LDA run on LuO16ScTa4Y2 (C2) finished: mean distance from Sc to its 8 nearest neighbours = 2.240 Å, mean distance from Lu to its 8 nearest neighbours = 2.287 Å